{"formula": "LaYTaNbO8", "sg": "P2, No. 3", "xc": "PBE", "remark": "doubtful: it includes the strain energy of another functional's geometry", "energy of mixing from LaYTa2O8 and LaYNb2O8 in the P2 structure [meV/atom]": -0.603}